First-principles data

r²SCAN run on V2C on a Ga2AsP (001) substrate finished: energy per unit interface area = 1.30 J/m2
dielectric-dependent PBE0 run on a-Ta0.6Ti0.4O2.3/InGaAs2 (remark: a learned potential made the glass; this method failed its lab check) finished: calculated insulator band gap = 5.302 eV
r²SCAN+rVV10 with HSE06 band edges run on Hf2N2S (0001) on a hexagonal MoTe2 (0001) substrate finished: valence-band edge of Hf2N2S above that of MoTe2 = -0.08 eV, conduction-band edge of Hf2N2S above that of MoTe2 = 0.46 eV
r²SCAN run on Ti4P3 on AlN(10-10) finished: energy per unit interface area = 1.96 J/m2
r²SCAN+rVV10 run on Be (0001)/La2O3 (0001) (A-type sesquioxide type) (remark: this method failed a lab check: a work of adhesion's change between two substrates) finished: separation work = 1.28 J/m2, interfacial work of adhesion (bounded above by 2γ of the metal) = 1.28 J/m2, wetting angle θ = 111 degrees
r²SCAN+rVV10 run on InAs (111)A on an AlSb (111)B substrate, fit 3 finished: ideal work of adhesion = 2.02 J/m2, min. cross-interface atomic distance = 2.53 angstrom, potential step due to the interface dipole = -0.45 eV
r²SCAN+rVV10 run on BaMg2Sb2 (0001) on a WS2 (0001) substrate finished: ideal work of separation (W_sep) = 0.37 J/m2, smallest cross-interface atomic separation = 2.82 angstrom, interfacial dipole shift = 0.00 eV
r²SCAN+rVV10 run on R-3m RbHoS2(10-14) on C2/c Lu2SiO5(11-1) finished: ideal work of separation (W_sep) = 1.26 J/m2, smallest cross-interface atomic separation = 2.24 angstrom, interfacial dipole shift = 0.12 eV
r²SCAN with HSE06 band edges run on PdCu3 on a diamond (100) substrate (remark: this method failed its lab check) finished: ΦBn = 4.37 eV, ΦBp = 0.93 eV
HSE06 + SOC run on junction between AlxGa1−xSb (x = 0.25) and InAs1−xSbx (x = 0.0625), strained to GaSb (001) finished: conduction-band edge of InAs0.9375Sb0.0625 above that of Al0.25Ga0.75Sb = -1.083 eV, valence-band edge of Al0.25Ga0.75Sb above that of InAs0.9375Sb0.0625 = 0.411 eV, calculated energy gap of Al0.25Ga0.75Sb = 0.880 eV, calculated energy gap of InAs0.9375Sb0.0625 = 0.208 eV
r²SCAN+rVV10 run on Al (111)/YB6 (111) (calcium hexaboride type) finished: separation work = 1.49 J/m2, interfacial work of adhesion (bounded above by 2γ of the metal) = 1.49 J/m2, wetting angle θ = 63 degrees, equilibrium interfacial distance d0 = 1.82 angstrom
r²SCAN with hybrid band edges run on amorphous La0.9Si0.1O1.55 on GaN (remark: a learned potential made the glass; this method failed a lab check: barrier for electrons) finished: conduction-band edge of La0.9Si0.1O1.55 above that of GaN = 2.07 eV
r²SCAN+rVV10 run on AlTi4N3 (0001) on a CoSi (111) substrate finished: ideal work of separation (W_sep) = 5.04 J/m2, smallest cross-interface atomic separation = 2.25 angstrom, contact potential difference Φ(AlTi4N3) − Φ(CoSi) = -0.03 eV
r²SCAN+rVV10 run on R-3m B13C2(01-12) on Pmc21 AlGaN2(100) [wurtzite (11-20)] finished: smallest cross-interface atomic separation = 1.51 angstrom, interfacial dipole shift = 0.54 eV
r²SCAN+rVV10 run on ZrSiSe (001) on a rhombohedral Ga2O3 (01-12) substrate finished: smallest cross-interface atomic separation = 2.60 angstrom, interfacial dipole shift = -0.51 eV
r²SCAN+rVV10 with HSE06 band edges run on YRh2 (111)/WS2 (0001) interface (remark: this method failed a lab check: a barrier's change between two metals on one substrate) finished: ΦBn = 0.48 eV, ΦBp = 1.03 eV
r²SCAN with hybrid band edges run on a-SiZrO4/InGaSb2 (remark: a learned potential made the glass; this method failed its lab check) finished: conduction-band edge of SiZrO4 above that of InGaSb2 = 3.239 eV, valence-band edge of InGaSb2 above that of SiZrO4 = 3.949 eV
r²SCAN+rVV10 run on P6/mmm LaCu2(10-11) on I4/mmm La2O2Te(101) (remark: this method failed a lab check: work of separation) finished: ideal work of separation (W_sep) = 1.22 J/m2
HSE run on selenium replacing silicon at the interface between PtSi(001) and Si(001), 0.84×10¹⁴/cm² (remark: an idealized interface; the same calculation in r2SCAN failed its lab check) finished: n-type SBH modulation by the interfacial dopant, relative to the undoped contact = -0.38 eV
r²SCAN+rVV10 run on SiO2 (001) [I-42d] on a tetragonal MoO2 (001) substrate (remark: this method missed its lab check) finished: cross-plane DC dielectric constant of the film = 4.03
r²SCAN run on CoSi2 on a Si (100) substrate, with interfacial Ge finished: energy per unit interface area = 1.25 J/m2
r²SCAN run on NiZn on a ZnO (10-10) substrate finished: energy per unit interface area = 1.22 J/m2
r²SCAN+rVV10 run on PbS (100) on a Pb2OClF (010) substrate finished: ideal work of separation (W_sep) = 0.32 J/m2, smallest cross-interface atomic separation = 2.96 angstrom, interfacial dipole shift = -0.28 eV
r²SCAN+rVV10 run on Sn (100) on a CrSi2 (10-10) substrate finished: smallest cross-interface atomic separation = 2.59 angstrom